Simulation summary

| crystal | space group | functional | result | lab value |
|---|---|---|---|---|
| CaCu2Si2 | I4/mmm | DFT-r2SCAN | density 4.62 g/cm³; energy above competing phases -35 meV/atom; cohesive energy 4.27 eV/atom; states at Fermi level 0.29 per eV per atom | - |
| Th2(CN2)N2 | P63/mmc | DFT-r2SCAN | density 7.69 g/cm³; cohesive energy 6.99 eV/atom | - |
| ScNiSi3 | Cmmm | r²SCAN+rVV10 | density 4.16 g/cm³; cohesive energy 5.37 eV/atom; states at Fermi level 0.241 per eV per atom | ScNiSi3 (Amm2): density 4.09 g/cm³ (measured density) |
| AlSiSbTe | P3m1 | DFT-r2SCAN | density 4.02 g/cm³; energy above competing phases 88 meV/atom; cohesive energy 3.46 eV/atom | - |
| OsB2 | P63/mmc | DFT-PBEsol | density 13.11 g/cm³; states at Fermi level 0.33 per eV per atom | OsB2 (orthorhombic, Pmmn): density 12.83 g/cm³ (theoretical density from lattice) |
| RbSnBi | P63mc | r²SCAN+rVV10 | density 5.70 g/cm³; energy above competing phases -24 meV/atom; cohesive energy 2.63 eV/atom | - |
| Ti6OsSb | P4/mmm | DFT-r2SCAN | density 7.42 g/cm³; cohesive energy 5.21 eV/atom; states at Fermi level 0.595 per eV per atom | - |
| ZnMoTeO6 | P21212 | r²SCAN+D4 | density 5.47 g/cm³; energy above competing phases 8 meV/atom | density 5.412 g/cm³ (orthorhombic, from X-ray cell) |
| LaSb3 | Pm-3m | DFT-PBE | density 7.37 g/cm³; energy above competing phases 58 meV/atom; cohesive energy 3.68 eV/atom; states at Fermi level 0.62 per eV per atom | - |
| ZrGeSi | Cmcm | DFT-r2SCAN | density 6.06 g/cm³; energy above competing phases 9 meV/atom; cohesive energy 5.39 eV/atom; states at Fermi level 0.20 per eV per atom | - |
| CsScI3 | P63/mmc | r²SCAN+rVV10 | density 4.66 g/cm³; energy above competing phases -13 meV/atom | - |
| RaBaNi2O6 | Pmmn | r²SCAN+U | density 7.04 g/cm³; energy above competing phases 1 meV/atom | - |